Computed values

Co₃Au [Pm-3m], +4.5% uniaxial strain along [111]; vdW-DF-C09; density of states N(E) averaged over approximately EF ± 0.2 eV: 1.150 states/eV per atom; Fermi velocity averaged over the Fermi surface: 3.032 10⁵ m/s; spin polarization near the Fermi level: -75.99 %; largest single-site spin moment (m_max): 1.664 Bohr magnetons
Fe₂CoNi₅ [Pmmm]; r2SCAN meta-GGA; density of states N(E) averaged over approximately EF ± 0.2 eV: 0.410 states/eV per atom; spin polarization near the Fermi level: -29.09 %; largest single-site spin moment (m_max): 3.146 Bohr magnetons
AlB3P4 [Imm2]; PBEsol+D3(BJ) (remark: doubtful); density of states N(E) averaged over approximately EF ± 0.2 eV: 0.051 states/eV per atom
rhombohedral Sb [R-3m], -1.5% biaxial strain in the (0001) plane, other dimensions held; revPBE+D3(BJ) (remark: doubtful); density of states N(E) averaged over approximately EF ± 0.2 eV: 0.164 states/eV per atom
Sn₃Si₅ [P3m1], on the lattice of Ge3Si5; DFT (PBE); density of states N(E) averaged over approximately EF ± 0.2 eV: 0.235 states/eV per atom
Fe₄N [Pm-3m], no spin; PW91; density of states N(E) averaged over approximately EF ± 0.2 eV: 2.238 states/eV per atom; total energy with respect to the ferromagnetically initialised solution: 426.8 meV per Fe atom
CoNiSi₄ [P4/mmm], -1% biaxial strain in the (001) plane; DFT-LDA; density of states N(E) averaged over approximately EF ± 0.2 eV: 0.191 states/eV per atom
GaN [P-6m2]; DFT (PBEsol); density of states N(E) averaged over approximately EF ± 0.2 eV: 0.265 states/eV per atom; Fermi velocity averaged over the Fermi surface: 5.022 10⁵ m/s; ΔE relative to the WZ phase: 926.6 meV/atom
CuZr [Cm]; DFT (PBE); density of states N(E) averaged over approximately EF ± 0.2 eV: 1.039 states/eV per atom
PtTe [R-3m]; optB88-vdW; density of states N(E) averaged over approximately EF ± 0.2 eV: 0.516 states/eV per atom; Fermi velocity averaged over the Fermi surface: 7.231 10⁵ m/s
TaMoCSi [R3m]; DFT-LDA; density of states N(E) averaged over approximately EF ± 0.2 eV: 0.813 states/eV per atom; Fermi velocity averaged over the Fermi surface: 3.724 10⁵ m/s
Au₂Cu₂InSn [I4mm], +3.38% shear strain between [110] and [001]; DFT (PBEsol); density of states N(E) averaged over approximately EF ± 0.2 eV: 0.297 states/eV per atom; strain-induced change in total energy: 2.404 meV/atom; shear stress τ: 1.250 GPa
Ti₂Te₃S, 2D sheet, on the lattice of Mo2Te3S; DFT (PBEsol); density of states N(E) averaged over approximately EF ± 0.2 eV: 0.851 states/eV per atom
TaNbVSi₆ [P2]; DFT-LDA; density of states N(E) averaged over approximately EF ± 0.2 eV: 0.427 states/eV per atom
Mg₂AuCu₃ [R-3m]; PBE+D3; density of states N(E) averaged over approximately EF ± 0.2 eV: 0.430 states/eV per atom
Au₃Cu [Pm-3m], -1% uniaxial strain along [001]; WC (remark: doubtful); density of states N(E) averaged over approximately EF ± 0.2 eV: 0.328 states/eV per atom